Simulation summary

Al2CaSr5O8F2 (#42), valence-band holes
functional: HSE06 with spin–orbit coupling
thermoelectric power (TEP) at 600 K with doping of 1e+18 per cubic centimetre: 745 μV/K
thermoelectric power (TEP) at 600 K with doping of 1e+19 per cubic centimetre: 547 μV/K
thermoelectric power (TEP) at 600 K with doping of 1e+20 per cubic centimetre: 350 μV/K
thermoelectric power (TEP) at 600 K with doping of 1e+21 per cubic centimetre: 158 μV/K